Simulation summary

[r2SCAN0] MgCo₃Mn₆O₁₆ [P3m1, trigonal] (remark: not the ground state): V/N = 10.0 Å³/atom
[PET-OMat-S (machine-learned potential)] Cd₂Hg₂Zn₃Te₇ [R3m, rhombohedral]: lowest zone-center optical phonon frequency (negative if imaginary) = 15.46 cm^-1
[DFT-PBEsol] TiZr5C3 [R3]: DOS within ~0.2 eV of EF = 0.719 states/eV per atom, arithmetic mean of the Voigt and Reuss shear moduli = 53.70 GPa, VRH Young's modulus = 140.3 GPa, stiffness matrix element C11 = 290.3 GPa, stiffness matrix element C12 = 54.58 GPa, stiffness matrix element C13 = 48.53 GPa
[SevenNet-0 (machine-learned potential)] K₃BiSe₄ [C2/m, monoclinic], on the lattice of Ag3BiSe4 (remark: without LO-TO splitting): highest optical phonon frequency at Γ = 291 cm^-1
[DFT-r2SCAN] Ba₂Ni₃Ga [Pmm2, orthorhombic] (remark: without LO-TO splitting): highest optical phonon frequency at Γ = 220 cm^-1
[PET-OMat-S+D3(BJ) (machine-learned potential)] 1T-HfSe₂ [P3̄m1, trigonal], +1.5% biaxial strain in the (0001) plane: V/N = 24.8 Å³/atom
[DFT-r2SCAN] B₅N₂P₂As [I4̄m2, tetragonal]: hole effective mass mh* harmonically averaged over directions = 0.279 m_e
[r2SCAN+D3(BJ)] Hf4Si2AsPTe4 [I-42m]: V/N = 22.4 Å³/atom
[DD-RSH-CAM] Li₂PbF₆ [P3̄1m, trigonal]: computed min. direct gap = 9.101 eV
[PET-OMAD-S (machine-learned potential)] ScO₂ [P1̄, triclinic] (remark: without LO-TO splitting): highest optical phonon frequency at Γ = 1034 cm^-1
[HSEsol] YCo₄Sn [Cmmm, orthorhombic]: computed bandgap = 0.00 eV
[MACE-MPA-0 (machine-learned potential)] TiCo₃Ga₄ [P4/mmm, tetragonal]: lowest zone-center optical phonon frequency (negative if imaginary) = 85.21 cm^-1
[PET-OMat-S (machine-learned potential)] TaPtGa [F4̄3m, cubic]: heat of formation = -0.58 eV/atom
[PET-OMat-S (machine-learned potential)] ordered In₀.₆Ga₀.₂Al₀.₂N [R3m, rhombohedral]: stiffness matrix element C44 = 55.27 GPa, VRH Poisson's ratio = 0.289, estimated Vickers hardness (empirical correlation) = 10.07 GPa, aggregate compressional wave velocity VP = 6.113 km/s, polycrystalline transverse sound velocity = 3.329 km/s, Debye temperature from elastic constants = 457.6 K
[DFT-r2SCAN] LuSc₃In₄ [I4/mmm, tetragonal]: V/N = 22.9 Å³/atom
[HSE06+D3(BJ)] InS [C2/m, monoclinic]: highest Γ-point phonon frequency of the simulation cell = 323.1 cm^-1
[DFT-HSE06] Co₃Pt₃Ni₂ [Fmmm, orthorhombic]: computed bandgap = 0.00 eV
[DFT (LDA)] ordered In₀.₅Al₀.₅Se [R3m, rhombohedral]: lowest zone-center optical phonon frequency (negative if imaginary) = 47.32 cm^-1
[PBEsol+D3(BJ)] Rb₂CdF₂I₂ [I4/mmm, tetragonal]: V/N = 26.1 Å³/atom
[DFT-PBEsol] NaRb2TlCl6 [R-3] (remark: without LO-TO splitting): highest optical phonon frequency at Γ = 260 cm^-1
[DFT-PBEsol] MgRuNiAl [F4̄3m, cubic]: V/N = 13.1 Å³/atom
[SevenNet-0 (machine-learned potential)] Sr₃PbS₄ [P4/mmm, tetragonal]: V/N = 27.7 Å³/atom
[DFT-PBEsol] GaAl₂BP₄ [Amm2, orthorhombic] (remark: doubtful): average electronic part of the relative permittivity = 9.944, mean long-wavelength refractive index = 3.154
[DFT-HSE06] Na₂Ag₂Al [Immm, orthorhombic]: heat of formation = 0.03 eV/atom